Simulation summary

Formula; Symmetry; Functional; Remark; Result
cubic Sc₄NiAl₁₂; #229; r²SCAN; -; "imaginary part of the interband dielectric function at 3 eV 18; imaginary part of the interband dielectric function at 5 eV 11"
tetragonal Sc₂CuAu; #123; r²SCAN; -; V/N 18 Å3/atom
triclinic C₁₅H₁₀BrFO; #2; r2SCAN+rVV10; -; "V_zz at the O nucleus -17.3 ×10²¹ V/m²; asymmetry parameter of the electric field gradient at O 0.14; O quadrupolar coupling constant C_Q (absolute value) 10.7 MHz; O NQR frequency ν_NQR (highest line) 3.20 MHz; V_zz at the Br nucleus 73.5 ×10²¹ V/m²; asymmetry parameter of the electric field gradient at Br 0.09"
DyHfF7; P21; r²SCAN; 4f levels left out; "computed direct band gap 7.63 eV; computed fundamental gap including spin–orbit effects 7.54 eV; computed direct gap E_g,dir with spin-orbit coupling included 7.55 eV"